Simulation summary

PBEsol on HSE06 geometries gives Hf on Zr's site next to interstitial O in monoclinic ZrO2 (space group P21/c) (charge -1, spin 1/2, about C1 symmetry, nucleus: Zr with 8 O at 2.06 to 2.37 Å, 2.35 Å from the atom with the most spin) (remark: this charge is never the stable one; the isotropic part lacks core polarization) an axial ⁹¹Zr hyperfine coupling b (A∥ = a + 2b) of -0.35 MHz.
PBEsol on HSE06 geometries predicts that Sc_{Hf}-Si_{Hf} in ordered Hf₀.₅Zr₀.₅O₂ (space group Pc, #7) (polar orthorhombic phase, Hf and Zr in alternate (001) planes, charge 0, spin 1/2, about C1 symmetry, nucleus: Zr with 7 O at 2.04 to 2.34 Å, 3.53 Å from the atom with the most spin) (remark: a lower, rearranged state exists; the isotropic part lacks core polarization) has an axial ⁹¹Zr hyperfine coupling b (A∥ = a + 2b) of -0.23 MHz.